r²SCAN on HSE06 geometries gives Ge substituting for Al neighboring a native N interstitial in AlN (aluminium nitride) (charge +1, spin 1/2, about Cs symmetry, nucleus: N with 1 N at 1.34 Å and 3 Al at 1.85 to 2.22 Å, part of the defect, 1.34 Å from the atom with the most spin) a quadrupole coupling eQVzz/h of ¹⁴N of -4.78 MHz and a net spin on the atom (in its Voronoi cell) of 0.257 electrons.